First-principles data

compound  symmetry  case  functional  static dielectric constant κ  experiment
CsCuSe  Cmcm, #63  uniaxially strained by -2.4% along [100]  PBEsol  7.7  -
rhombohedral potassium niobate  -  [11-20], [1-100] shear strain component = +1.5%  PBEsol  46.3  unstrained KNbO3 (Amm2): static permittivity 700 (293 K, approximate value)